Hf$_{3}$Ti$_{2}$Sb$_{3}$ [P6$_{3}$/mcm], niobium substitutional on titanium, x_Nb = 25% / r²SCAN / a-axis lattice constant: 8.233 Å / unit-cell edge length c: 5.525 Å / doped-site bond distance d$_{avg}$, averaged over the 8 nearest neighbours: 2.865 Å / ΔV/V (per-atom volumes): 0.520 %
Sr2MgAg [Fm-3m], Cd substituting for Mg, 1 in 8 / HSE06 / DOS within ~0.4 eV of E$_{F}$: 0.718 states/eV per atom